compound  case  method  remark  result
dimerized (100) face of Si0.5Ge0.5 (2×1 reconstruction, every dimer atom singly H-terminated)  reaction Ge-H* + RuO4 → Ge-(RuO4·H)*, 1.22 nm² surface unit cell  HSE06-D3(BJ)//r²SCAN+rVV10  r2SCAN+rVV10 missed its lab check on barriers; a lower, reacted state exists; one random arrangement of the alloy  activation barrier (from the adsorbed state) 0.04 eV
Ru(0001), with a quarter layer of O in hcp hollows (2×2)  reaction HfCp(NMe2)3 → C11H22HfN3* + H* (by C-H scission, on the surface's metal atoms; HfCp(NMe2)3 = (cyclopentadienyl)tris(dimethylamido)hafnium), 1.01 nm² cell  rev-vdW-DF2//r²SCAN+rVV10  r2SCAN+rVV10 missed its lab check on barriers; crowded by its periodic images; the adsorbed molecule has a nearly broken bond  activation barrier (from the adsorbed state) 0.52 eV
aminated monoclinic HfO2(001), with 3.8 bridging NH2 and 3.8 bridging OH per nm²  reaction MoO2Cl2 → MoO2Cl(H)* + Cl* (addition of the surface's O-H to its oxo ligand, with what it took from the surface in brackets, in which further bonds part too), 1.06 nm² cell  rev-vdW-DF2//r²SCAN+rVV10  r2SCAN+rVV10 missed its lab check on barriers; a lower path may exist; the saddle may be that of another motion; the slab has a lower form  activation barrier (from the adsorbed state) 1.12 eV; transition-state energy (relative to the separated reactants) -0.40 eV
clean TiN(100)  reaction C2H5O* → C2H4O + H* at a full inhibitor layer of ethanol (bound by EtOH → C2H5O* + ½ H2; 6.7 per nm²), 1.78 nm² surface unit cell  RPBE//r²SCAN+rVV10  r2SCAN+rVV10 missed its lab check on layers' densities and losses; a structure isn't fully relaxed; an approximate top, which may be no true saddle; the reference surface relaxed to a lower form; the saddle may be that of another motion  activation barrier 3.02 eV
clean Mo(110)  reaction C12H28NSi* → CH2* + C11H26NSi* at a full inhibitor layer of (dimethylamino)dimethyl(octyl)silane (bound by SiMe2(nOct)(NMe2) → SiC12H28N* + ½ H2; 2.6 per nm²), 1.54 nm² surface unit cell  r²SCAN+rVV10  this method missed its lab check on layers' densities and losses; an unconfirmed saddle  activation barrier 0.89 eV
bare Cu(100)  reaction HfCp(NMe2)3 → Hf(C5H5)(NMe2)2* + NMe2* (HfCp(NMe2)3 = (cyclopentadienyl)tris(dimethylamido)hafnium), 1.01 nm² cell  optB88-vdW//r²SCAN+rVV10  r2SCAN+rVV10 missed its lab check on barriers; crowded by its periodic images; the adsorbed molecule has a nearly broken bond  activation barrier (from the adsorbed state) 0.71 eV
amorphous MoO3 with 4.1 OH per nm² (a model of molybdenum's native oxide), carrying the product of Ru(cymene)(chd) → Ru(cymene)* + chd  reaction Ru(cymene)* + H2 → RuH(cymene)* + H* (with that H on an atom that held the fragment), 1.46 nm² surface unit cell  optB88-vdW//r²SCAN+rVV10  not checked against measurements; a lower path may exist; from a constrained structure, not a true saddle; includes a rearrangement of the surface; one patch of a glass that a learned potential made; the precursor's own reaction is doubtful  activation barrier (from the adsorbed state) 0.32 eV
β-Si3N4(0001) with 6.0 OH and 6.0 NH per nm², carrying the product of O-H* + Mo(PhEt)2 → O-Mo(PhEt)(PhEt·H)*  reaction Mo(PhEt)(PhEt·H)* + H2 → MoH(PhEt)* + PhEt·H2, 1.50 nm² surface unit cell  rev-vdW-DF2//r²SCAN+rVV10  not checked against measurements; a higher saddle may lie on the way; a lower path may exist; the reference surface relaxed to a lower form; the slab has a lower form; the surface rearranged as it relaxed  activation barrier (from the adsorbed state) 1.11 eV; transition-state energy (relative to the separated reactants) 1.03 eV
disordered RuO2 layer on Ru(0001), with 3.8 OH per nm² (a model of ruthenium's native oxide)  reaction O-H* + Mo(NtBu)2(NMe2)2 → O-Mo(NtBu)2(NMe2)* + HNMe2 (Mo(NtBu)2(NMe2)2 = bis(tert-butylimido)bis(dimethylamido)molybdenum), 1.57 nm² cell  optB88-vdW//r²SCAN+rVV10  r2SCAN+rVV10 missed its lab check on barriers; a lower path may exist; includes a change of the surface's moments; its electronic state is in doubt; one patch of a glass that a learned potential made  activation barrier (from the adsorbed state) 0.74 eV
α-cristobalite SiO2(101) (Si-H coverage 4.9 nm⁻²)  reaction Si-H* + RuO4 → Si-(RuO4·H)*, 1.63 nm² surface unit cell  HSE06-D3(BJ)//r²SCAN+rVV10  r2SCAN+rVV10 missed its lab check on barriers; a lower, reacted state exists  activation barrier (from the adsorbed state) 0.42 eV
Ge(100)-(2×1):H with one H per dimer atom  reaction Ru(tmm)(CO)3 → Ru(tmm)(CO)2* + CO (Ru(tmm)(CO)3 = tricarbonyl(trimethylenemethane)ruthenium), 1.28 nm² surface unit cell  optB88-vdW//r²SCAN+rVV10  r2SCAN+rVV10 missed its lab check on barriers  activation barrier (from the adsorbed state) 1.51 eV; transition-state energy (relative to the separated reactants) 0.98 eV
bare W(110)  reaction [C3H2N2]H* + MoCl5 → [C3H2N2]MoCl4* + HCl at a full inhibitor layer of imidazole (bound by imidazole → C3H3N2* + ½ H2; 6.1 per nm²), 1.48 nm² cell  rev-vdW-DF2//r²SCAN+rVV10  not checked against measurements; from a constrained structure, not a true saddle; the adsorbed precursor is ionized, so this holds only at about one per cell  activation barrier (from the adsorbed state) 2.36 eV
bare Pt(111)  reaction Ru(EtCp)(dmpd) → C14H19Ru* + H* (by C-H scission; Ru(EtCp)(dmpd) = (2,4-dimethylpentadienyl)(ethylcyclopentadienyl)ruthenium), 1.07 nm² cell  r²SCAN+rVV10  this method missed its lab check on barriers; a higher saddle may lie on the way; crowded by its periodic images; its electronic state is in doubt; the adsorbed molecule has a nearly broken bond  activation barrier (from the adsorbed state) 0.91 eV
clean c-TaN(100), distorted  reaction MoCl5 → MoCl4* + Cl* at a full inhibitor layer of 3-hexyne (bound by hexyne → C6H9* + ½ H2; 3.2 per nm²), 1.54 nm² surface unit cell  r²SCAN+rVV10  not checked against measurements; from a constrained structure, not a true saddle; the adsorbed precursor is ionized, so this holds only at about one per cell; the ideal slab's distortion is peculiar to this cell; the inhibitors move aside, over an unknown barrier; the top may be a constrained point on the way into the layer  activation barrier (from the adsorbed state) 1.45 eV
amorphous TiO2 with 4.1 OH per nm², carrying the product of O-H* + Mo(MeCp)(CO)2(NO) → O-Mo(CO)2(NO)* + MeCpH  reaction Mo(CO)2(NO)* + H2 → MoH(CO)2(NO)* + H* (with that H on an atom that held the fragment), 1.46 nm² cell  optB88-vdW//r²SCAN+rVV10  not checked against measurements; one patch of a glass that a learned potential made  activation barrier (from the adsorbed state) 1.03 eV; transition-state energy (relative to the separated reactants) 0.69 eV; reaction energy (from the separated reactants to the adsorbed products) -0.20 eV
amorphous Ta2O5 with 4.7 OH/nm² after O-H* + Mo(C6H6)2 → O-Mo(C6H6)(C6H6·H)*  reaction Mo(C6H6)(C6H6·H)* + H2 → Mo(C6H6·H)(H2)* + C6H6 (with the co-reactant's H-H bond parted), 1.27 nm² surface unit cell  HSE06-D3(BJ)//r²SCAN+rVV10  not checked against measurements; a lower path may exist; from a constrained structure, not a true saddle; one patch of a glass that a learned potential made; the slab has a lower form  activation barrier (from the adsorbed state) 0.95 eV; transition-state energy (relative to the separated reactants) 0.85 eV
H-passivated 4H-SiC(0001) with one H atom per top-layer Si  reaction Si-H* + Hf(MeCp)2Me(OMe) → Si-Hf(MeCp)2(OMe)* + CH4 (Hf(MeCp)2Me(OMe) = methoxo(methyl)bis(methylcyclopentadienyl)hafnium), 0.98 nm² surface unit cell  r²SCAN+rVV10  this method missed its lab check on barriers; a lower path may exist; on the hexagonally stacked one of this polytype's two terraces  activation barrier (from the adsorbed state) 2.31 eV; transition-state energy (relative to the separated reactants) 1.70 eV
dimerized Si(100)-(2×1) slab bearing one NH2 per dimer along one side of the row and one H per dimer along the other  reaction Si-H* + RuCp2 → Si-Ru(C5H5)* + CpH (RuCp2 = bis(cyclopentadienyl)ruthenium), 1.18 nm² surface unit cell  HSE06-D3(BJ)//r²SCAN+rVV10  r2SCAN+rVV10 missed its lab check on barriers  activation barrier (from the adsorbed state) 2.39 eV; transition-state energy (relative to the separated reactants) 1.67 eV
clean Co(0001)  reaction C6H9* + H2O → hexyne + OH* at a full inhibitor layer of 3-hexyne (bound by hexyne → C6H9* + ½ H2; 3.4 per nm²), 1.47 nm² surface unit cell  rev-vdW-DF2//r²SCAN+rVV10  r2SCAN+rVV10 missed its lab check on layers' densities and losses; a higher saddle may lie on the way  activation barrier (from the adsorbed state) 0.99 eV; transition-state energy (relative to the separated reactants) 0.80 eV
wurtzite-structure (B4) CoO(0001) with 5.7 bridging OH per nm², standing in for the native oxide of cobalt  reaction HfCp2Me2 → Hf(C5H5)2Me* + Me* (HfCp2Me2 = bis(cyclopentadienyl)dimethylhafnium), 1.40 nm² surface unit cell  r²SCAN+rVV10  this method missed its lab check on barriers; a lower path may exist  activation barrier (from the adsorbed state) 0.46 eV; transition-state energy (relative to the separated reactants) -0.39 eV